## TiMoSe2Te2 (space group P-6m2, hexagonal)
PBE+rVV10L results
heat of formation: -0.6 eV atom⁻¹

## CoFePtNi9 (space group P4mm, tetragonal)
DFT (PBE) results
heat of formation: 0.0 eV atom⁻¹

## NiAs2O4 (space group P42/mbc, tetragonal)
DFT (PBEsol) results
heat of formation: -1.1 eV atom⁻¹

## PbGdV2O5 (space group P4/mmm, tetragonal)
DFT (PBEsol) results
remark: doubtful
heat of formation: -2.3 eV atom⁻¹

## Nb4S3Te5 (space group Pm)
r2SCAN+D3(BJ) results
heat of formation: -0.8 eV atom⁻¹

## Ga2PBr (space group P3m1, trigonal)
rev-vdW-DF2 results
heat of formation: -0.3 eV atom⁻¹

## FeCo2PdNi4 (space group P-4m2)
RPBE results
heat of formation: 0.0 eV atom⁻¹

## LaRhSi3 (space group I4mm, tetragonal)
rev-vdW-DF2 results
heat of formation: -0.8 eV atom⁻¹

## Mn2CoPdNi12 (space group I4/mmm, tetragonal)
PET-OMat-S (machine-learned potential) results
heat of formation: 0.0 eV atom⁻¹

## Tl2DyCuCl6 (space group Fm-3m)
SevenNet-l3i5 (machine-learned potential) results
heat of formation: -1.4 eV atom⁻¹

## PdSe2 (space group P63/mmc, hexagonal)
optB88-vdW results
remark: doubtful: it includes the strain energy of another functional's geometry
heat of formation: 0.0 eV atom⁻¹

## Zn2Hg3SeTe4 (space group Imm2)
PET-MAD-S 1.6 (machine-learned potential) results
heat of formation: -0.4 eV atom⁻¹

## CoCuAl2 (space group P4/mmm, tetragonal)
DFT-LDA results
heat of formation: -0.4 eV atom⁻¹

## GaSbSe2Te (space group R3m, rhombohedral)
vdW-DF-cx results
remark: doubtful: it includes the strain energy of another functional's geometry
heat of formation: -0.2 eV atom⁻¹

## γ-CuTi-type ZrAg
rVV10 results
heat of formation: -0.1 eV atom⁻¹

## Cd2OS (space group P3m1, trigonal)
DFT (PBEsol) results
heat of formation: -0.7 eV atom⁻¹